| Compound | Symmetry | Case | Theory | Remark | Result |
|---|---|---|---|---|---|
| Ir_i in amorphous WO3 | - | charge +3, mean over cells' lowest sites | DFT (r2SCAN) | this method missed its lab check; a learned potential made the glass | distance between Ir and the closest atom 1.92 Å |
| Si | Fd-3m | Ir on Si's site at the Lomer edge dislocation, Burgers vector 1/2⟨110⟩, line along ⟨110⟩, glide plane (001), core structure: 5/7 ring, one defect per 15.4 Å of line | DFT (r2SCAN) | the crystal between the cell's cores is strongly sheared | d_NN(Ir) at the dislocation core, q = -1 2.24 Å; Löwdin charge on Ir at the dislocation core in charge state -1 0.15 e; core-centre distance of the minimum-energy site, charge -1 4.7 Å; ΔV/V (Voronoi) of its most favorable site in the clean core (q = -1) 1.9 % |
| Co (cobalt metal) | P6_3/mmc, hexagonal | Ir at an Co lattice site, (0001)⟨11-20⟩ edge dislocation,, Burgers vector 1/3⟨11-20⟩, line along ⟨1-100⟩, glide plane (0001), one defect per 8.7 Å of line | RPBE | - | shortest interatomic distance to Ir in the bulk crystal 2.54 Å; Löwdin partial charge of Ir in bulk material -0.15 e; m_Hirshfeld(Ir) in the bulk 0.48 μ_B |
| Ir_i in amorphous GeO2 | - | charge 0, mean over cells' lowest sites | DFT (r2SCAN) | this method missed its lab check; a learned potential made the glass | distance between Ir and the closest atom 1.92 Å |